Calculated properties

Formula; Space group; Case; Method; Remark; Lowest optical phonon frequency at Γ (imaginary shown as negative) [cm-1]
trigonal Al3 Ga1 N2 P2; P3m1, #156; +4.5% biaxial strain in (0001), no Poisson relaxation; DFT-PBEsol; -; 84.92
AgHS; Aem2; +1.5% biaxial strain in the (100) plane; DFT (LDA); doubtful: it relaxed to a cell whose proportions differ from the given one's by over 8%; 51.34